Simulation summary

Q: What does DFT (PBEsol) give for Pd<sub>3</sub>Au<sub>2</sub>Ag (Amm2)?
A: The density is 14.48 g/cm³, the mean distance to the nearest neighbour is 2.786 Å, the lattice constant a is 4.640 Å, the lattice constant b is 2.786 Å, the lattice constant c is 14.57 Å and the mean distance from Pd to its 12 nearest neighbours is 2.810 Å.

Task: estimate the DFT (PBEsol) result for K<sub>6</sub>MnCl<sub>8</sub> (Fm-3m).
Answer: density 2.049 g/cm³, mean distance to the nearest neighbour 2.829 Å, lattice constant a 12.29 Å and mean distance from K to its 6 nearest neighbours 3.103 Å